First-principles data

DFT (r2SCAN) run on beta-Si3N4 (space group P63/m, #176), interstitial Fe atom (Fe_i), charge +2, 4 unpaired electrons (remark: rough, as an atom is too loosely held to be harmonic) finished: k_stretch(Fe–N) for the 4 nearest N atoms = -0.7 eV/Å², radial spring constant between iron and the 5th to 6th closest nitrogen atoms = -0.6 eV/Å²